Calculated properties

formula; case; method; remark; result
a-In–Ga–Zn–O with cation ratio In:Ga:Zn = 3:2:1; Ga atom (bonded to 5 O at 1.84 to 2.13 Å), pristine, quenched model 3; HSE06 on r2SCAN geometries; "such values missed their lab check; a learned potential made the glass"; quadrupole coupling C_Q of ⁷¹Ga -26.5 MHz
amorphous oxide of In and Ga in the atomic ratio 1:5; "Ga atom (bonded to 4 O; 2.88 Å from the defect) at interstitial H (charge +1; as a hydroxyl; nearest metals Ga at 2.4 Å, Ga at 2.6 Å, Ga at 2.9 Å, Ga at 2.9 Å and In at 3.1 Å)"; HSE06 on r2SCAN geometries; "such values missed their lab check; a learned potential made the glass; includes a lasting rearrangement of the glass"; quadrupole coupling C_Q of ⁷¹Ga 22.5 MHz
a-In–Ga–Zn–O with cation ratio In:Ga:Zn = 5:1:3; "Ga atom (bonded to 4 O; 2.78 Å from the defect) at interstitial H (charge -1; as a hydroxyl; nearest metals Zn at 2.3 Å, Zn at 2.4 Å, In at 2.5 Å, Zn at 2.7 Å and Ga at 2.8 Å)"; HSE06 on r2SCAN geometries; "such values missed their lab check; a learned potential made the glass; the structure isn't a minimum in HSE06; it may ionize in a larger cell; metals trap two of the electrons, and in HSE06 such forms are almost never as stable as charge +1; includes a lasting rearrangement of the glass"; quadrupole coupling C_Q of ⁷¹Ga 8.3 MHz
amorphous oxide of Ga and Zn in the atomic ratio 5:1; "Ga atom (bonded to 4 O; 3.93 Å from the defect) at interstitial H (charge -1; as a hydroxyl; nearest metals Ga at 2.4 Å, Ga at 2.5 Å, Ga at 2.5 Å, Ga at 2.7 Å and Ga at 2.9 Å)"; DFT-r2SCAN; "such values missed their lab check; a learned potential made the glass; metals trap two of the electrons; includes a lasting rearrangement of the glass"; "quadrupole coupling C_Q of ⁷¹Ga -10.4 MHz; field-gradient asymmetry η 0.65"